Simulation summary

cubic UO2 (space group #225) by HSE06+D3 => theoretical band-gap energy 2.39 eV [observed: band gap 1.87 eV (approximate value)]